| Formula | Symmetry | Functional | Result |
|---|---|---|---|
| Zr3PdAu2Al3 | P-62m | DFT-r2SCAN | average interband dielectric loss factor ε″ over the 800–2500 nm band 35 |
| rhombohedral KLi2AcCl6 | R3, rhombohedral | r2SCAN+rVV10 | in-plane (ab) electron effective mass 1.1 mₑ; electron mass parallel to the c-axis 0.42 mₑ |
| Cs3Rb2BaBr6 | C2/m | r2SCAN+rVV10 | plasma frequency ω_p 1.85 eV; root mean square (RMS) electron velocity on the Fermi surface 3.89 ×10⁵ m/s; bulk resistivity × electron mean free path 59.6 ×10⁻¹⁶ Ω m²; lowest plasma frequency ω_p 1.34 eV; largest principal value of ω_p 2.20 eV; ρλ along the most favorable axis 44.9 ×10⁻¹⁶ Ω m² |
| 84R-SiC | R3m | r2SCAN + SOC | magnitude of the valence-band spin splitting 0.00 meV; conduction band spin-splitting energy 0.00 meV |
| triclinic CuSeF6 | P-1, triclinic | DFT-r2SCAN | stiffness matrix element C45 -3.8 GPa; stiffness matrix element C46 1.9 GPa; stiffness matrix element C56 14.4 GPa |
| Ba2AuBi | Fm-3m | r2SCAN+rVV10 shifted to the HSE06 gap | static refractive index n(0) 4.17; high-frequency dielectric constant 17.4; n at 589 nm 3.87; energy at which direct absorption first reaches 1 per micrometre 1.15 eV; calculated excess of the optical onset over the energy gap 0.41 eV; energy at which direct absorption first reaches 10 per micrometre 1.18 eV |
| tetragonal MgAuZn | I4mm, tetragonal | DFT-r2SCAN | minimum Au–Zn interatomic distance 2.77 Å; minimum Mg–Au interatomic distance 2.80 Å |
| hexagonal CaLaAg | P-62m, hexagonal | DFT-r2SCAN | EFG V_zz (Ca) 0.48 ×10²¹ V/m²; (V_xx − V_yy)/V_zz at the Ca site 0.64; absolute value of the nuclear quadrupole coupling constant of calcium 0.477 MHz; highest Ca NQR frequency 0.098 MHz; EFG V_zz (La) -3.45 ×10²¹ V/m²; (V_xx − V_yy)/V_zz at the La site 0.99 |
| monoclinic La6P3TeS2 | C2/m, monoclinic | r2SCAN+rVV10 | EFG V_zz (Te) -2.06 ×10²¹ V/m²; (V_xx − V_yy)/V_zz at the Te site 0.77; EFG V_zz (S) 0.29 ×10²¹ V/m²; (V_xx − V_yy)/V_zz at the S site 0.66; absolute value of the nuclear quadrupole coupling constant of sulfur 0.481 MHz; highest S NQR frequency 0.257 MHz |
| BaCaZn | P4/nmm | r2SCAN+rVV10 | spectral width of the hyperbolic regime 0.00 eV; average interband dielectric loss factor ε″ over the 800–2500 nm band 30 |
| cubic CaScPdPt | F-43m, cubic | DFT-r2SCAN | real part of the dielectric function at 633 nm -6.6; imaginary part of the dielectric function at 633 nm 10 |
| NaBeAs | P63/mmc | DFT-HSE06 | calculated E_g^dir 2.17 eV; calculated E_gap with SO coupling 1.89 eV |
| tetragonal Nb2VRh9 | P4/mmm, tetragonal | DFT-r2SCAN | plasma frequency ω_p 5.20 eV; root mean square (RMS) electron velocity on the Fermi surface 5.39 ×10⁵ m/s; bulk resistivity × electron mean free path 10.5 ×10⁻¹⁶ Ω m²; lowest plasma frequency ω_p 4.82 eV; largest principal value of ω_p 5.37 eV; ρλ along the most favorable axis 9.73 ×10⁻¹⁶ Ω m² |
| orthorhombic AlBr2Cl | Amm2, orthorhombic | r2SCAN+rVV10 | electron density-of-states effective mass 0.65 mₑ; conduction band effective density of states N_c at 300 K 1.3e+19 cm⁻³; spacing of the two lowest CBs 1.24 eV; hole effective mass 2.1 mₑ; density of states effective mass of holes 3.3 mₑ; effective valence band density of states (300 K) 1.5e+20 cm⁻³ |
| triclinic NbS2F2 | P-1, triclinic | r2SCAN+rVV10 | density of states effective mass of holes 10 mₑ; effective valence band density of states (300 K) 7.9e+20 cm⁻³; energy separation between the two highest valence bands 0.71 eV |
| tetragonal germanium ditelluride | I-42d, tetragonal | r2SCAN+rVV10 shifted to the HSE06 gap | static refractive index n(0) 3.27; high-frequency dielectric constant 10.7; n at 589 nm 3.90; Δn (long-wavelength limit) 0.026; Δn at 589 nm 0.302; energy at which direct absorption first reaches 1 per micrometre 1.76 eV |